tetragonal TcNa2FCl5 (space group I4mm, no. 107)
functional: WC
mean density of states in a window of roughly ±0.2 eV centred on EF: 1.110 states/eV per atom

tetragonal LaMg5 (space group P4/mmm, no. 123)
functional: HSEsol
mean density of states in a window of roughly ±0.2 eV centred on EF: 0.375 states/eV per atom

trigonal GaIn3N3Sb (space group P3m1, no. 156)
functional: N12
mean density of states in a window of roughly ±0.2 eV centred on EF: 0.210 states/eV per atom

tetragonal Al3LaMg4 (space group P4/mmm, no. 123)
functional: GGA-PBEsol
mean density of states in a window of roughly ±0.2 eV centred on EF: 0.390 states/eV per atom
G_Hill: 28.43 GPa
Young's modulus (Voigt–Reuss–Hill average): 71.56 GPa
stiffness matrix element C11: 77.36 GPa
stiffness matrix element C12: 37.81 GPa
stiffness matrix element C13: 32.65 GPa

monoclinic TaMnSe3 (space group P21/m, no. 11)
functional: rVV10
mean density of states in a window of roughly ±0.2 eV centred on EF: 0.550 states/eV per atom
highest spin moment of any atom: 3.192 Bohr magnetons

tetragonal Zn2Ni4RhCoC2 (space group I4/mmm, no. 139)
functional: HSE06
mean density of states in a window of roughly ±0.2 eV centred on EF: 0.323 states/eV per atom
G_Hill: 93.46 GPa
Young's modulus (Voigt–Reuss–Hill average): 245.9 GPa
stiffness matrix element C11: 311.2 GPa
stiffness matrix element C12: 195.7 GPa
stiffness matrix element C13: 126.0 GPa

rhombohedral Al2Cu3AgIr2 (space group R3m, no. 160), +1% isotropic strain within the (0001) plane
functional: optB88-vdW
mean density of states in a window of roughly ±0.2 eV centred on EF: 0.428 states/eV per atom

Zr4HfC4 (space group I4/m)
functional: r²SCAN
mean density of states in a window of roughly ±0.2 eV centred on EF: 0.248 states/eV per atom

tetragonal Nb5Se2 (space group I4/mmm, no. 139)
functional: r²SCAN+D3(BJ)
mean density of states in a window of roughly ±0.2 eV centred on EF: 0.687 states/eV per atom
stiffness matrix element C11: 255.0 GPa
stiffness matrix element C12: 111.9 GPa
stiffness matrix element C13: 36.85 GPa
stiffness matrix element C33: 87.69 GPa
stiffness matrix element C44: -44.46 GPa

tetragonal YBaSb (space group I4/mmm, no. 139)
functional: GAM
mean density of states in a window of roughly ±0.2 eV centred on EF: 1.419 states/eV per atom

tetragonal SnPbIn2Rb2 (space group P4mm, no. 99)
functional: PBEsol+D3
remark: doubtful
mean density of states in a window of roughly ±0.2 eV centred on EF: 0.223 states/eV per atom

tetragonal AgZrHfMg (space group P4mm, no. 99)
functional: revTPSS
mean density of states in a window of roughly ±0.2 eV centred on EF: 0.468 states/eV per atom
mean carrier speed at the Fermi energy: 4.465 10⁵ m/s